## V_Si-2H complex near the HfO2/Si(001) interface, depth 3.1 Å in the Si, upper (001) face against HfO2, interface 1
r2SCAN results
remark: one site in one model; includes a wider rearrangement of the stack; its rebonding leaves an atom further out short of a bond; not checked against measurements
binding energy (positive if bound) relative to 2 separate atoms of interstitial H 7.9 Å into the Si (Fermi level at the VBM of Si): 2.60 eV
binding energy (positive if bound) relative to 2 separate atoms of interstitial H 7.9 Å into the Si (Fermi level at mid-gap of Si): 4.11 eV